- a free-standing (010) film of 2 cation layers cut from antipolar orthorhombic (Pbca) HfO2, indexed on a 10.0 × 5.2 × 5.0 Å cell, bare: r2SCAN+rVV10 (remark: not checked against measurements; the film left that phase as it relaxed, and what it became depends on the search; the k-mesh can miss a band edge) mean IE of the two faces 8.37 eV, electron affinity referenced to the mean vacuum level of the two surfaces 3.86 eV, theoretical E_gap (counting any surface states) 4.51 eV
- free-standing Hf0.5Zr0.5O2 slab (parent phase: tetragonal P42/nmc, orientation: (110), cation layers: 8), cations ordered in alternating Hf and Zr planes, 2 H2O added to each face of the 26 Å² surface cell, Miller indices for a 3.6 × 3.6 × 5.2 Å cell: one-shot HSE06 on r2SCAN+rVV10 orbitals and geometries (remark: this method missed its lab check; it may have no barrier to the lower form; sensitive to the arrangement of H; only metastable; the k-mesh can miss a band edge) ionisation energy I from bulk E_v (mean of top and bottom faces) 6.74 eV
- unsupported 8-cation-layer ZrO2 (-101) slab cleaved from the monoclinic P21/c phase, NH3 coverage of 3 per 35 Å² on each side: one-shot HSE06 on r2SCAN+rVV10 orbitals and geometries (remark: not checked against measurements; some molecules are loosely bound and turn easily; sensitive to the arrangement of H; the k-mesh can miss a band edge) ionisation energy on the higher-vacuum-level side 5.44 eV, ionization potential (IP) at the face with the lower vacuum level 4.96 eV